According to r2SCAN, NASICON-type CuTi$_{2}$(PO$_{4}$)$_{3}$ has an in-plane (ab) hole effective mass of 38 m0 and a hole effective mass along c of 13 m0.
At the r2SCAN level, hexagonal Zr$_{3}$Ir$_{2}$CuAl$_{3}$ in P$\bar{6}$2m shows a nearest-neighbour Cu–Al distance of 2.51 Å, a nearest-neighbour Ir–Al distance of 2.72 Å and a nearest-neighbour Zr–Ir distance of 2.78 Å.
According to r2SCAN, tetragonal ScInGa$_{2}$ in P4/mmm has a partial DOS of Sc 3d states at E$_{F}$ per eV and Sc atom of 0.53, a partial DOS of In 5s states at E$_{F}$ per eV and In atom of 0.072, a partial DOS of In 5p states at E$_{F}$ per eV and In atom of 0.19, a partial DOS of Ga 4s states at E$_{F}$ per eV and Ga atom of 0.11 and a partial DOS of Ga 4p states at E$_{F}$ per eV and Ga atom of 0.22.
At the r2SCAN level, monoclinic Y$_{4}$NiAl in P2$_{1}$/m shows a volume of 25.6 A^3/atom.